Calculated properties

crystal	space group	case	theory	result	measured
Li6CuH8	Fm-3m, #225	-	r²SCAN	magnetization M 0.0 μ_B/atom	-
ordered Hg0.25Zn0.75Se	Pmn21, #31	-	Boltzmann equation in r²SCAN+rVV10	Wigner coherence term as a fraction of the total lattice thermal conductivity at room temperature (r2SCAN, Boltzmann transport) 5.61 %; max-to-min anisotropy ratio of the phonon thermal conductivity at room temperature from r²SCAN BTE calculations 1.25; κ_lat along the lowest-conductivity axis (T = 300 K, BTE, r²SCAN) 2.27 W/(m K); mean relative phonon linewidth at room temperature (BTE, r2SCAN) 2.43 %; average lattice thermal conductivity at room temperature (r2SCAN+rVV10) 2.6 W/(m K)	-
Ca3Sc4O8	Cmcm, #63	-	r²SCAN	mass per unit volume 3.90 g/cc; E_compound − E_competing phases 76 meV atom⁻¹; cohesive energy 6.38 eV/atom; DOS at the Fermi level 0.20 per eV per atom	-
delafossite AuAlO2	R-3m, #166	temperature: 300	Boltzmann equation in r²SCAN	average lattice thermal conductivity at room temperature from the Boltzmann transport equation with r2SCAN 38.98 W/(m K); κ_lat along the lowest-conductivity axis (T = 300 K, BTE, r²SCAN) 35.30 W/(m K); max-to-min anisotropy ratio of the phonon thermal conductivity at room temperature from r²SCAN BTE calculations 1.16; mean relative phonon linewidth at room temperature (BTE, r2SCAN) 0.80 %; Wigner coherence term as a fraction of the total lattice thermal conductivity at room temperature (r2SCAN, Boltzmann transport) 0.39 %	-
silicon carbide	Pbca, #61	(210) surface	r²SCAN	specific surface energy 2.8 J m⁻²	SiC (hexagonal, P63mc): mean surface energy = 3 J/m²
TiTaWRe	F-43m, #216	-	r²SCAN	modulus of rigidity 76 GPa; Young's modulus of elasticity 207 GPa	-
ZnBe3Se4	P-43m, #215	temperature: 300	Boltzmann equation in PET-MAD, on a structure that the potential relaxed and DFT didn't	relative weight of the Wigner coherence term in κ_lat at room temperature (BTE with an ML interatomic potential) 0.80 %; 4ph share of the total scattering rate of heat-carrying phonons at room temperature (phonon BTE with an ML potential) 6.3 %; Λ50 at room temperature (phonon BTE, MLIP) 150.8 nm; κ_lat (a axis, 300 K, MLIP-BTE) 31.29 W/(m K); lattice thermal conductivity along the b axis at room temperature from the Boltzmann transport equation with a machine-learning potential 31.29 W/(m K); lattice thermal conductivity along the c axis at room temperature (BTE, MLIP) 31.29 W/(m K)	-
ZnAl3	Pm-3m, #221	(311) surface	r²SCAN	specific surface energy 1.0 J m⁻²	-
Ti3Al	P63/mmc	(10-10) surface	r²SCAN	vacuum work function 3.5 eV	-
half-Heusler LiAlSi	-	-	Meep, on r²SCAN with the gap of HSE06	365 nm extinction ratio as a wire-grid polarizer 50.5 dB; wire-grid transmittance T at λ = 365 nm 54 %	-
Hf2Al3	Fdd2, #43	(110) surface	r²SCAN	specific surface energy 2.0 J m⁻²	-
Mg2SnO4	Cmmm	temperature: 300	Boltzmann equation in r²SCAN	r²SCAN-calculated mean κph at room temperature 6.8 W/(m K); κ_lat along the lowest-conductivity axis (T = 300 K, BTE, r²SCAN) 4.37 W/(m K); max-to-min anisotropy ratio of the phonon thermal conductivity at room temperature from r²SCAN BTE calculations 2.53; mean relative phonon linewidth at room temperature (BTE, r2SCAN) 4.20 %; Wigner coherence term as a fraction of the total lattice thermal conductivity at room temperature (r2SCAN, Boltzmann transport) 6.00 %	-
Y2Au6Cd	Immm	-	r²SCAN	volume 20 Å³ per atom	-
Li2TiS3	Fddd, #70	-	r²SCAN	magnetization M 0.0 μ_B/atom	-
TaNiB2	C2/m	-	GGA-PBEsol	magnetization M 0.0 μ_B/atom	-
CuPS	P31	(10-10) surface	r²SCAN+rVV10	specific surface energy 0.7 J m⁻²	-